Calculations on Ge_2Si≡Ge• near SiO2 on relaxed Si0.25Ge0.75(001) (0.5 Å into the Si0.25Ge0.75 from interface 2, total charge 0, reaction: Ge• + H2 → Ge-H + H) with HISS (remark: one path at one site in one model; the same calculation in HSE06 missed its lab check) yield a ΔE of reaction, isolated reactants to isolated products of 1.26 eV.